crystal	symmetry	system	method	remark	surface energy [J/m²]
HfTiNbSi₆	Imm2, orthorhombic	(110) face, 9.1 Å film	r2SCAN+SOC	doubtful: it includes the strain energy of another functional's geometry	1.54
Zr₆AlAs₂	P-62m, hexagonal	(10-10) face, 12.7 Å film	HISS	doubtful: it includes the strain energy of another functional's geometry	1.84
CaCu₂GeSe₄	I-42m, tetragonal	(100) face, 6.1 Å film	PET-MAD-S 1.6 (machine-learned potential)	-	0.62
AuAsTe	C2/m	(001) surface, 6.6 Å film	DFT (PBEsol)	-	0.26
Ti₂Rh	I4/mmm, tetragonal	(001) face, 4.8 Å film	HSEsol	doubtful: it includes the strain energy of another functional's geometry	3.09
scandium sesquitelluride	R-3, rhombohedral	(11-20) face, 14.1 Å film	hybrid DFT (HSE06)	-	0.53
MgSnSi₂O₆	C2/c, monoclinic	(001) face, 10.3 Å film	hybrid DFT (HSE06)	-	0.67
RhPdGa	I4mm, tetragonal	(100) face, 11.6 Å film	hybrid DFT (HSE06)	doubtful: it includes the strain energy of another functional's geometry	1.97
Sc₄RhAu₂Ag	R-3m, rhombohedral	(10-10) face, 4.1 Å film	hybrid DFT (HSE06)	doubtful: it includes the strain energy of another functional's geometry	1.37
YSc₂N₃	P4/nmm, tetragonal	(001) face, 13.8 Å film	PET-OMAD-S (machine-learned potential)	-	0.89
anti-CdCl2-type Cs2O	R-3m	(11-20) surface, 6.2 Å film	DFT (LDA)	doubtful: it includes the strain energy of another functional's geometry	0.29
Y₃Pt₂AuZn₃	P-62m, hexagonal	(10-10) face, 6.3 Å film	DFT (r2SCAN)	-	1.52